Sc2O3 (R-3c) by PBE0 -> theoretical smallest valence-to-conduction band separation at the same k-point 6.96 eV, density 3.94 g/cc, energy relative to the most stable decomposition products 40 meV/atom; vs expt.: Sc2O3 (cubic, Ia-3): band gap 6.0 eV, density 3.864 g/cm³ (298 K)
BaMg2CdAl2Ge2O10F2 (C2) by hybrid DFT (HSE06) -> theoretical smallest valence-to-conduction band separation at the same k-point 5.19 eV, density 4.35 g/cc, energy relative to the most stable decomposition products 1 meV/atom
Na3Ga3(TeO6)(AsO4)2 (P321) by DFT (PBEsol) -> theoretical E_gap 2.84 eV
Zr6AuSn2 (P-62m) by r²SCAN+rVV10 -> bulk elastic modulus 120 GPa
NaLi4CuSb2 (Cc) by DFT (r2SCAN) -> volume 19.0 Å3/atom
K11La9H2O18 (C2/m) by DFT (r2SCAN) -> magnetic moment per atom 0.00 μB/atom
CdSc2S4 (Fd-3m) by an optimally tuned hybrid (PBE-based, with a spin-orbit correction) -> theoretical E_g,dir − E_g,fund (OT hybrid functional) 0.00 eV
Ti9Ni2Ru18B8 (P4/mbm) by DFT (r2SCAN) -> shear elastic modulus 132 GPa, Young's modulus 339 GPa
ZnIn2(P2S6)2 (P2) by r²SCAN+rVV10 -> magnetic moment per atom 0.00 μB/atom
Sr2CaFeSi4O12 (C2) by DFT (r2SCAN) (remark: the magnetic order is undecided) -> maximum local moment m_max 3.47 Bohr magnetons, magnetic polarization J 0.19 T, lowest energy among non-FM spin configurations, referenced to FM -2 meV per magnetic atom
HfTi5C3 (C2/m) by DFT (r2SCAN) -> volume 13.7 Å3/atom
Sc2Be15Si2 (R-3m) by DFT (r2SCAN) -> magnetic moment per atom 0.00 μB/atom